C8H18Cu3N12O6S2 (1-10) surface [No. 2], terminated by H (out of HN), with a half layer of H, N (out of HN) and H beneath, from the bulk band edges by HSE06 -> IP 6.25 eV
SrBi2B4O10 (010) surface [No. 2], terminated by a half layer of O, with B beneath, from the bulk band edges by r2SCAN -> IP 6.18 eV